Calculations on Ba2Y2LiAg3 [I4mm] (-0.5% uniaxial strain along [001]) with SOGGA11 yield a density of electronic states g(E) within roughly 0.2 eV on either side of the Fermi level of 0.994 states/eV per atom, an energy difference ΔE with respect to the unstrained lattice of 0.185 meV per atom and an applied uniaxial stress (σ > 0 for tension) of -0.207 GPa.
With LDA, we obtain for PbCdAg₂S₂Se₂ [Fmm2] (+3.6% shear strain between [100] and [010]) a density of electronic states g(E) within roughly 0.2 eV on either side of the Fermi level of 0.283 states/eV per atom, an energy difference ΔE with respect to the unstrained lattice of 0.548 meV per atom and a shear stress τ of 0.196 GPa.
With GAM, we obtain for GaTa₂C [R3̄m] a density of electronic states g(E) within roughly 0.2 eV on either side of the Fermi level of 0.568 states/eV per atom, a ⟨v_F⟩ of 4.344 10⁵ m/s, a free-carrier plasma energy averaged over all directions of 5.204 eV, an ω_p (basal plane) of 5.271 eV, an intraband plasma frequency ω_p (E ∥ c) of 5.068 eV and a bulk resistivity × MFP, directional mean of 9.767 10⁻¹⁶ Ω m².
With WC, we obtain for LiY₂Mg [P4mm] a density of electronic states g(E) within roughly 0.2 eV on either side of the Fermi level of 1.234 states/eV per atom and a ⟨v_F⟩ of 2.131 10⁵ m/s.
Calculations on Ni2B [P-62m] with HISS yield a density of electronic states g(E) within roughly 0.2 eV on either side of the Fermi level of 0.356 states/eV per atom.
With HSE06, we obtain for NiMnTaTi [F4̄3m] (-1% biaxial strain in the (001) plane) a density of electronic states g(E) within roughly 0.2 eV on either side of the Fermi level of 0.832 states/eV per atom, a ⟨v_F⟩ of 3.373 10⁵ m/s, an energy difference ΔE with respect to the unstrained lattice of 1.115 meV per atom and an average in-plane stress (tensile positive) of -1.643 GPa.
With PBEsol, we obtain for FeBi2 [I4/mcm] a density of electronic states g(E) within roughly 0.2 eV on either side of the Fermi level of 0.941 states/eV per atom, a spin polarisation of the electronic states near the Fermi level of -60.50 %, a shear modulus (VRH average) of 26.46 GPa, an E_VRH of 71.32 GPa, an elastic constant C11 of 117.0 GPa and an elastic constant C12 of 48.80 GPa.
Calculations on AlLaSi₂ [P3̄m1] with HSE06 yield a density of electronic states g(E) within roughly 0.2 eV on either side of the Fermi level of 0.271 states/eV per atom.
Calculations on Al₃Ru₄W [I4/mmm] with WC yield a density of electronic states g(E) within roughly 0.2 eV on either side of the Fermi level of 0.346 states/eV per atom.
Calculations on AlPbTe3 [P-31m] with LDA yield a density of electronic states g(E) within roughly 0.2 eV on either side of the Fermi level of 0.619 states/eV per atom.
With vdW-DF3-opt1, we obtain for NiRu₃Ti₂ [R3̄m] a density of electronic states g(E) within roughly 0.2 eV on either side of the Fermi level of 1.216 states/eV per atom.
With OFR2, we obtain for AlZn₂AuLa [Imm2] a density of electronic states g(E) within roughly 0.2 eV on either side of the Fermi level of 0.583 states/eV per atom.
With PBEsol, we obtain for SrCd2PtPb [I4mm] a density of electronic states g(E) within roughly 0.2 eV on either side of the Fermi level of 0.534 states/eV per atom.
With LDA, we obtain for MoCr₂Nb₂Ta [Cmmm] (-1.2% biaxial strain in the (010) plane) a density of electronic states g(E) within roughly 0.2 eV on either side of the Fermi level of 0.734 states/eV per atom, an energy difference ΔE with respect to the unstrained lattice of 4.836 meV per atom and an average in-plane stress (tensile positive) of -4.606 GPa.
Calculations on AuCo₂Hf [P4/mmm] with BEEF-vdW yield a density of electronic states g(E) within roughly 0.2 eV on either side of the Fermi level of 0.537 states/eV per atom, a ⟨v_F⟩ of 2.467 10⁵ m/s, a spin polarisation of the electronic states near the Fermi level of -88.57 %, a shear modulus (VRH average) of 96.48 GPa, an E_VRH of 244.4 GPa and an elastic constant C11 of 283.6 GPa.
With r²SCAN+SOC, we obtain for GaRhZr₄ [I422] a density of electronic states g(E) within roughly 0.2 eV on either side of the Fermi level of 0.792 states/eV per atom.
With PBEsol, we obtain for Cu₅Co [P4/mmm] (+1.5% uniaxial strain along [001]) a density of electronic states g(E) within roughly 0.2 eV on either side of the Fermi level of 0.587 states/eV per atom, a spin polarisation of the electronic states near the Fermi level of -48.55 %, a largest single-site spin moment (m_max) of 1.626 Bohr magnetons, an energy difference ΔE with respect to the unstrained lattice of 0.920 meV per atom and an applied uniaxial stress (σ > 0 for tension) of 1.685 GPa.
Calculations on BaRh3Al2 [P6/mmm] with HISS (remark: doubtful: differences from other cells or methods may come from unequal k-meshes, smearings or other settings) yield a density of electronic states g(E) within roughly 0.2 eV on either side of the Fermi level of 0.278 states/eV per atom.
Calculations on InAgZr₆ [Pm3̄] with SCAN+rVV10 yield a density of electronic states g(E) within roughly 0.2 eV on either side of the Fermi level of 0.869 states/eV per atom.
Calculations on CuRhRuNb [Pmmm] (on the lattice of NbRuNiCu) with PBEsol yield a density of electronic states g(E) within roughly 0.2 eV on either side of the Fermi level of 0.876 states/eV per atom, a ⟨v_F⟩ of 2.881 10⁵ m/s, a free-carrier plasma energy averaged over all directions of 4.651 eV and a bulk resistivity × MFP, directional mean of 8.681 10⁻¹⁶ Ω m².
Calculations on Mo₂WTaAs₄ [Amm2] (on the lattice of TaWMo2P4) with HSE06 yield a density of electronic states g(E) within roughly 0.2 eV on either side of the Fermi level of 0.260 states/eV per atom.
With SCAN, we obtain for SnNiAuPd [P3m1] a density of electronic states g(E) within roughly 0.2 eV on either side of the Fermi level of 0.468 states/eV per atom and a ⟨v_F⟩ of 4.988 10⁵ m/s.
With HSE06, we obtain for TaNb₂HfN₄ [P3m1] a density of electronic states g(E) within roughly 0.2 eV on either side of the Fermi level of 0.152 states/eV per atom.
Calculations on Pb₂AlFe₄V [R3̄m] with PBEsol yield a density of electronic states g(E) within roughly 0.2 eV on either side of the Fermi level of 0.696 states/eV per atom, a shear modulus (VRH average) of 70.05 GPa, an E_VRH of 186.9 GPa, an elastic constant C11 of 286.2 GPa, an elastic constant C12 of 138.8 GPa and an elastic constant C13 of 145.6 GPa.
With MGGAC, we obtain for MoAs₂ [C2/m] (+3% uniaxial strain along [001]) a density of electronic states g(E) within roughly 0.2 eV on either side of the Fermi level of 0.256 states/eV per atom.
With vdW-DF, we obtain for Zr₃HfCN₃ [Pmm2] (remark: doubtful: the k-mesh, or the interpolation on it, may be too coarse) a density of electronic states g(E) within roughly 0.2 eV on either side of the Fermi level of 0.324 states/eV per atom.
With HSEsol, we obtain for AuNi₄ [R3̄m] (at 6 GPa) (remark: doubtful: the cell isn't fully relaxed) a density of electronic states g(E) within roughly 0.2 eV on either side of the Fermi level of 0.436 states/eV per atom, a spin polarisation of the electronic states near the Fermi level of -54.77 % and a largest single-site spin moment (m_max) of 1.006 Bohr magnetons.
With AM05+SOC, we obtain for HfZnAl2 [I4/mmm] (on the lattice of TaZnAl2) a density of electronic states g(E) within roughly 0.2 eV on either side of the Fermi level of 0.650 states/eV per atom and a ⟨v_F⟩ of 4.615 10⁵ m/s.
Calculations on Pt₂HfMg [Fm3̄m] with SCAN+rVV10 yield a density of electronic states g(E) within roughly 0.2 eV on either side of the Fermi level of 0.419 states/eV per atom and a ⟨v_F⟩ of 8.820 10⁵ m/s.
Calculations on InAuCu₂ [P4/mmm] with LDA yield a density of electronic states g(E) within roughly 0.2 eV on either side of the Fermi level of 0.272 states/eV per atom and a ⟨v_F⟩ of 11.36 10⁵ m/s.
With r2SCAN, we obtain for TaHf₂C₂ [R3̄m] a density of electronic states g(E) within roughly 0.2 eV on either side of the Fermi level of 0.661 states/eV per atom, a free-carrier plasma energy averaged over all directions of 3.674 eV, an ω_p (basal plane) of 3.588 eV, an intraband plasma frequency ω_p (E ∥ c) of 3.841 eV, a bulk resistivity × MFP, directional mean of 11.73 10⁻¹⁶ Ω m² and a basal-plane ρλ of 11.13 10⁻¹⁶ Ω m².
With PBEsol, we obtain for ScNiGa5 [P4/mmm] a density of electronic states g(E) within roughly 0.2 eV on either side of the Fermi level of 0.355 states/eV per atom.